First-principles data

At the r2SCAN+rVV10 level, ordered In0.5Ga0.5Bi (I-42d, no. 122) shows a formation enthalpy of -0.01 eV per atom.

At the DFT (r2SCAN) level, Ni4AuGa3 (Cmmm) shows a formation enthalpy of -0.28 eV per atom.

According to HSE06+D3, Lu2MgAl4Te4S6 (P-3m1, no. 164) has a formation enthalpy of -1.28 eV per atom.

At the r2SCAN+rVV10 level, LiYMgTe3 (P6_322, no. 182) shows a formation enthalpy of -1.33 eV per atom.

According to DFT (r2SCAN), HfTaSiBO8 (I-4m2, no. 119) has a formation enthalpy of -3.11 eV per atom.

According to DFT (r2SCAN), CsGdO2 (P6_3/mmc, no. 194) has a formation enthalpy of -2.81 eV per atom.

At the r2SCAN+U level, Mn2InSbO6 (P1, no. 1) shows a formation enthalpy of -1.92 eV per atom.

According to DFT (r2SCAN), Sm6Ni16AlSi6 (Fm-3m, no. 225) has a formation enthalpy of -0.59 eV per atom.